RPBE//rev-vdW-DF2 run on TiH(NH)* → Ti(NH)* + H* on N/Ti-terminated TiN(100) finished: activation barrier relative to the adsorbed reactant = 1.54 eV